| compound | space group | case | method | remark | result |
|---|---|---|---|---|---|
| Li2O | Fm-3m | Re substituting for Li, 3.85% Re | PBEsol0 | - | calculated gap between the highest occupied and lowest unoccupied levels 3.213 eV |
| Ba$_{2}$SnBi$_{2}$ | Cc | - | HISS+SOC | - | calculated gap between the highest occupied and lowest unoccupied levels 0.090 eV |
| Cu2ZnGeTe4 | I-4 | Nb substituting for Cu (site 2 of 2), 1 in 8 | LDA | doubtful: the moment doesn't fit the electron count, so bands are partly filled on this k-mesh | calculated gap between the highest occupied and lowest unoccupied levels 0.000 eV |
| W$_{2}$Se$_{3}$Te | P2/m | As-on-Te substitution, 1/4 substitution | HSE06+D3(BJ) | - | calculated gap between the highest occupied and lowest unoccupied levels 0.000 eV |
| RbNaAgSb | P2$_{1}$/m | neutral Ag on the Sb site, 32-atom simulation cell | revTPSS | - | calculated gap between the highest occupied and lowest unoccupied levels 0.000 eV |
| Sr$_{3}$TiO$_{5}$ | I4/mcm | vanadium-on-Ti substitution, 1/4 substitution | PBEsol | - | calculated gap between the highest occupied and lowest unoccupied levels 0.000 eV |
| LiVPO5 | Pnma | - | HSE03 | - | calculated gap between the highest occupied and lowest unoccupied levels 2.594 eV; largest atomic spin magnetic moment 1.012 μB |
| Cd$_{2}$AlBiO$_{6}$ | R3 | - | evGW0@r²SCAN | - | calculated gap between the highest occupied and lowest unoccupied levels 1.933 eV |
| Sc$_{2}$Se$_{2}$Te | Immm | Bi-on-Te substitution, 1/9 substitution | PBEsol | doubtful: the moment doesn't fit the electron count, so bands are partly filled on this k-mesh | calculated gap between the highest occupied and lowest unoccupied levels 0.000 eV |
| In$_{5}$Ga$_{2}$P$_{5}$As$_{2}$ | Imm2 | Te-on-As substitution (next to 4 In), 1/4 substitution | LDA | - | calculated gap between the highest occupied and lowest unoccupied levels 0.000 eV |
| SnGeO$_{4}$ | Cmmm | Fe-on-Ge substitution, 1/8 substitution | HSE06 | - | calculated gap between the highest occupied and lowest unoccupied levels 1.383 eV; cell spin magnetic moment 4 μB; largest atomic spin magnetic moment 3.455 μB |
| aureolin (K$_{3}$CoN$_{6}$O$_{12}$) | - | neutral interstitial H, 44-atom simulation cell | HSE06 | - | calculated gap between the highest occupied and lowest unoccupied levels 2.672 eV; cell spin magnetic moment 1 μB; largest atomic spin magnetic moment 0.261 μB |
| H$_{4}$CoO$_{2}$Br$_{2}$ | C2/m | - | HSE06 | - | calculated gap between the highest occupied and lowest unoccupied levels 4.021 eV; largest atomic spin magnetic moment 2.619 μB |
| rhombohedral Sr2ScRuO6 | R-3 | neutral scandium-on-strontium antisite, periodic cell with 30 atoms | HSE06 | not the ground state | calculated gap between the highest occupied and lowest unoccupied levels 0.000 eV; cell spin magnetic moment 8 μB; largest atomic spin magnetic moment 1.729 μB |
| Sc$_{7}$NiCl$_{12}$ | R-3 | - | HSE06 | - | calculated gap between the highest occupied and lowest unoccupied levels 0.958 eV; largest atomic spin magnetic moment 0.626 μB |
| silver aluminate | P6$_{3}$/mmc | Cr-on-Ag substitution, 1/8 substitution | MS0 | - | calculated gap between the highest occupied and lowest unoccupied levels 0.141 eV |
| HgZnSTe | P-4m2 | As-on-Te substitution (next to 4 Hg), 1/8 substitution | PBEsol0 | - | calculated gap between the highest occupied and lowest unoccupied levels 0.000 eV; largest atomic spin magnetic moment 0.243 μB |
| Hg7Se2Te5 | P1 | - | HSE06 | - | calculated gap between the highest occupied and lowest unoccupied levels 0.000 eV |
| Ba$_{2}$SrPbSe$_{4}$ | P2/m | neutral Se vacancy (next to 3 Ba, 2 Pb and 1 Sr), 32-atom simulation cell | evGW0@r²SCAN | - | calculated gap between the highest occupied and lowest unoccupied levels 2.092 eV |
| Ca$_{3}$TaN$_{3}$ | Cmcm | neutral Ta self-interstitial, 28-atom simulation cell | r2SCAN | - | calculated gap between the highest occupied and lowest unoccupied levels 0.000 eV |
| Ga$_{2}$AlNP$_{2}$ | Cm | neutral Al on the P site (site 2 of 4), 36-atom simulation cell | HSE06 | - | calculated gap between the highest occupied and lowest unoccupied levels 0.000 eV |
| ZrVO4 | C2/m | - | TM | - | calculated gap between the highest occupied and lowest unoccupied levels 0.813 eV |
| KTlTe$_{5}$ | Cm | Ca-on-K substitution, 1/4 substitution | LDA | - | calculated gap between the highest occupied and lowest unoccupied levels 0.000 eV |
| MgPbSn4Se6 | P2/m | neutral Se vacancy (site 3 of 4), 24-atom cell | rSCAN | - | calculated gap between the highest occupied and lowest unoccupied levels 0.119 eV |